Computed values

| Compound | Case | Theory | Remark | Integrated spin density summed over all Ba sites [electrons] | Integrated spin density summed over all Hf sites [electrons] | Integrated spin density summed over all O sites [electrons] |
|---|---|---|---|---|---|---|
| monoclinic hafnium oxide | Ba_Hf-Ba_Hf pair, charge -1, spin 1/2, about C1 symmetry | HSE06 | this charge is never the stable one | 0.02 | -0.02 | 1.00 |